First-principles data

Sc3AsTe [P21/m] was studied in r2SCAN+SOC, where its atomic volume equals 23 Å3/atom. Within PET-OMat-S+D3(BJ) (machine-learned potential), Hg3S2Se [P3m1] is found to have an atomic volume of 27 Å3/atom. LiOsF6 [R-3, No. 148] was studied in DFT (r2SCAN), where its atomic volume equals 13 Å3/atom. Cr2C [I4/mcm] was studied in r2SCAN-L, where its atomic volume equals 9 Å3/atom. AgCu2 [I4/mmm, No. 139] was studied in DFT (PBEsol), where its atomic volume equals 13 Å3/atom. Pd7Ag2 [P-31m, No. 162] was studied in DFT (r2SCAN), where its atomic volume equals 15 Å3/atom. Within rVV10, TiSn2S2Se4 [C2/m] is found to have an atomic volume of 25 Å3/atom. Within DFT (PBEsol), NaCl-type PuAs is found to have an atomic volume of 24 Å3/atom. Within DFT (PBEsol), Ba2SiS4 [Ama2] is found to have an atomic volume of 27 Å3/atom. ZrTi2TaN [P4/mmm, No. 123] was studied in DFT (r2SCAN), where its atomic volume equals 16 Å3/atom. Within MACE-MPA-0 (machine-learned potential), Ti4AgGa3 [P4/mmm, No. 123] is found to have an atomic volume of 16 Å3/atom. BiIn3Te6 [P21/m, No. 11] was studied in rVV10, where its atomic volume equals 34 Å3/atom. Zr8Ni2AlGa [P422] was studied in DFT (r2SCAN), where its atomic volume equals 20 Å3/atom. La4FeNiO8 [C2/m, No. 12] was studied in DFT (PBEsol), where its atomic volume equals 13 Å3/atom. Within DFT (r2SCAN), Y2AuP2O [C2/m] is found to have an atomic volume of 19 Å3/atom. RbK2Br3 [P1, No. 1] was studied in DFT (r2SCAN), where its atomic volume equals 38 Å3/atom. Within r2SCAN+D3(BJ), ZrVSe4 [P2/m, No. 10] is found to have an atomic volume of 23 Å3/atom. Within MACE-MPA-0 (machine-learned potential), Co3Ag2Cu2 [I4mm, No. 107] is found to have an atomic volume of 13 Å3/atom. Co2Pt2Ni3 [R3m, No. 160] was studied in DFT (PBEsol), where its atomic volume equals 12 Å3/atom. Within MACE-MPA-0 (machine-learned potential), YNi2Ga [P63/mmc, No. 194] is found to have an atomic volume of 17 Å3/atom. Within DFT (r2SCAN), Sc6MgZnO2 [Fm-3m, No. 225] is found to have an atomic volume of 17 Å3/atom. FrCuAs [C2/m, No. 12] was studied in PET-MAD-S 1.6 (machine-learned potential), where its atomic volume equals 32 Å3/atom. FeCo3Ga2 [P4/mmm] was studied in PET-OMat-S (machine-learned potential), where its atomic volume equals 12 Å3/atom. Within DFT (PBEsol), Y4PdZn2Al [R-3m] is found to have an atomic volume of 22 Å3/atom.